Calculated properties

According to r2SCAN+SOC, La3GeS2 (Immm, No. 71) has an atomic volume of 27.5 Å³/atom. According to r2SCAN+D3(BJ)-ATM+SOC, an atomically thin sheet of InSbSTe2 (Pm, No. 6) (1L) (remark: doubtful: it includes the strain energy of another functional's geometry) has a formation energy from the elements of -0.30 eV per atom. According to DFT-LDA, tin on the silicon site (SnSi) (site 2 of 2) in Ca2AgSi3 (Fmmm, No. 69) (1 out of 12) has a DOS within ~0.4 eV of EF of 0.250 states/eV per atom. According to DFT (PBEsol), a neutral La-on-Zn antisite (site 3 of 3) in La2CuZn4Al3 (P-4m2) (30-atom cell) has a DOS within ~0.4 eV of EF of 0.458 states/eV per atom. At the LAK level, bismuth on the platinum site (BiPt) (site 4 of 4) in a sheet of ordered PtS0.75Se1.25 (Bi doping level: 25%) (remark: doubtful) shows a net spin magnetisation per cell of 0.429 μB and a largest local spin magnetic moment μ_spin of 0.083 μB. At the r2SCAN meta-GGA level, a (110) film of MgTiCuIn (about 11 Å thick, with Sn for the outermost In) shows a DOS within ~0.2 eV of EF of 0.492 states/eV per atom, a spin polarization near the Fermi level of 2.16 % and a largest local spin magnetic moment μ_spin of 0.885 μB. According to SG4, the (100) facet of MgCu5 (C2/m, No. 12) (15.5 Å thin film) has a workfunction of 4.31 eV. According to PET-OMat-S+D3(BJ) (machine-learned potential), InGaSe3 (C2/m, No. 12) (remark: without LO-TO splitting) has a highest Γ-point phonon frequency of 261 1/cm. According to HSE06 hybrid DFT, FeAl (Imma, No. 74) has a magnetization M of 1.24 μB/atom. According to HSE06 hybrid DFT, sulfur on the oxygen site (SO) (3-fold site) in Zn2WO4 (C2/c, No. 15) (1 out of 16) has a calculated largest eigenvalue gap in the neighborhood of the Fermi level of 1.708 eV and a calculated HOMO-LUMO energy gap ΔEHL of 1.708 eV. According to DFT-LDA, Bi substituting for Ge in LaZrGe (I4/mmm) (1 in 10) (remark: doubtful: it includes the strain energy of another functional's geometry) has a ΔE_sub of 0.09 eV. According to PET-OMAD-S (machine-learned potential), Mg2SnSiAs4 (I-4, No. 82) has an atomic volume of 25.4 Å³/atom. According to r2SCAN meta-GGA, Mn8LiCo15Si8 (F-43m, No. 216) has an a of 11.17 Å. At the HSEsol level, an atomically thin sheet of Sb2SSeTe shows an ionization potential (IP) of 5.41 eV. According to PET-OMat-S (machine-learned potential), the (110) facet of Ta2NbMo3 (P4/mmm, No. 123) (9.0 Å thin film) has a surface formation energy of 2.58 J m⁻². At the DFT (PBEsol) level, carbon on the arsenic site (CAs) (site 3 of 6) in In2GaAs3 (Pm, No. 6) (1 out of 12) shows a ΔE_sub of 2.97 eV.